Calculated properties

| crystal | space group | case | theory | remark | result |
|---|---|---|---|---|---|
| inverse Heusler Fe2CoAl | - | - | r²SCAN | - | hyperbolic bandwidth 0.00 eV; chroma C* 5; lightness L* 80.5; a* value -3; CIELAB yellow-blue coordinate b* 4; lowest plasma energy ħω_p over all polarisations 6.35 eV |
| orthorhombic GaGeI | Cmcm | - | HSE06 with spin-orbit coupling where it matters, at 300 K | - | conduction-band DOS effective mass from HSE06 0.56 m0 |
| monoclinic Ge2Te3 | C2 | - | r2SCAN+rVV10 | - | ρ 5.19 g/cm3; E_compound − E_competing phases 27 meV atom⁻¹; crystal binding energy relative to isolated atoms 3.15 eV atom⁻¹ |
| monoclinic TaSbO5 | C2/c | - | the Bethe-Salpeter equation for an X-ray absorption spectrum (on r2SCAN's bands) | at one of O's 3 sites | σ_abs at the first O K-edge XAS peak (BSE) 1.89 Mb |
| LiTaO3 | Pnma | - | r²SCAN | - | net magnetic moment μ 0.00 Bohr magnetons per atom |
| TmCu4Ag | F-43m | - | r²SCAN | 4f moments left out | net magnetic moment μ 0.00 Bohr magnetons per atom |
| orthorhombic Ca3Sn2O7 | Cmc2_1 | - | HSE | - | theoretical minimum direct energy gap 4.48 eV |
| rhombohedral Ta6C3N | R3 | - | Meep, on r2SCAN | - | ER of the wire-grid polarizer (WGP) at 248 nm 34.0 dB; transmission of the wire grid at 248 nm 44 % |
| LiMg3Zn | Cmcm | (001) surface | r²SCAN | - | work function φ 3.90 eV |
| hexagonal NaPt2Se3 | P6_3mc | - | HSE | - | theoretical minimum direct energy gap 1.70 eV; theoretical Eg (with SOC) 1.54 eV |
| orthorhombic PdGe2 | Pnnm | - | r2SCAN+rVV10, from the optical spectrum | - | intraband plasma frequency 5.29 eV |
| orthorhombic AgZn2F5 | Cmcm | - | HSE | - | theoretical minimum direct energy gap 3.42 eV |
| trigonal Ca6Pd2Ag | P-31m | - | r²SCAN | - | net magnetic moment μ 0.00 Bohr magnetons per atom |
| orthorhombic YInSe3(010) surface | Cmc2_1 | - | r2SCAN+rVV10 | - | ionization energy 6.51 eV |
| Nb4Re2N | Fd-3m | - | G0W0 from r2SCAN | - | hot-electron lifetime at 2 eV (G0W0) 6.5 fs; G0W0 electron inelastic mean free path at 2 eV 1.3 nm; G0W0 electron inelastic mean free path at 5 eV 0.4 nm; τh at 2 eV (G₀W₀) 7.9 fs; inelastic mean free path (IMFP) of 2 eV holes from G₀W₀ 1.4 nm |
| CaPd2Au3 | Cmmm | - | Meep, on r2SCAN | - | ER of the wire-grid polarizer (WGP) at 193 nm 14.2 dB; transmission of the wire grid at 193 nm 25 % |